Simulation summary

crystal	symmetry	case	functional	remark	specific surface energy [J/m2]
NbCuSi	P4/nmm	(001) surface	r²SCAN	-	2.17
NaGeSb(10-12) surface	P6<sub>3</sub>mc	-	r²SCAN	may be polar	0.56
tantalum iron arsenide (TaFeAs)	Pnma	(0 1 1) surface plane	r²SCAN	-	1.50
calcium cadmium arsenide (Ca<sub>2</sub>CdAs<sub>2</sub>)	Cm	(0 1 0) surface plane	r²SCAN	-	0.99
Bi6TeO12	R-3	(11-20) surface	r²SCAN	-	0.27
Bi3CuNb12O36	P1	(10-2) surface	r²SCAN	-	0.73
perovskite BaHfS<sub>3</sub>(0 0 1) surface	-	-	r2SCAN+rVV10	-	0.80
strontium gallium nitride (Sr<sub>3</sub>Ga<sub>3</sub>N<sub>5</sub>)	P-1	(1 0 -1) surface plane	r²SCAN	-	0.86
UNi4Zn	F-43m	(111) surface	r²SCAN	-	1.94
ordered Mg<sub>1.875</sub>Cd<sub>0.125</sub>GaPN<sub>4</sub>(1 0 0) surface	P1	-	r²SCAN	-	1.44
NiGaGe	F-43m	(110) surface, no spin	r²SCAN	-	1.24
Ti<sub>10</sub>GeSb<sub>6</sub>(2-1-12) surface	P-31m	-	r²SCAN	-	1.22
magnesium gallium tin nitride (MgGa<sub>2</sub>SnN<sub>4</sub>)	I-42m	(1 1 2) surface plane	r²SCAN	may be polar	2.05
tetragonal La<sub>4</sub>Ni<sub>3</sub>O<sub>10</sub>(1 0 1) surface	-	-	r²SCAN	-	1.38
calcium titanium oxide (CaTi<sub>2</sub>O<sub>4</sub>)	Cmcm	(1 3 1) surface plane	r²SCAN	-	1.19
VTe<sub>2</sub>I<sub>2</sub>(0 1 0) surface	C2/m	-	r2SCAN+D4	-	0.15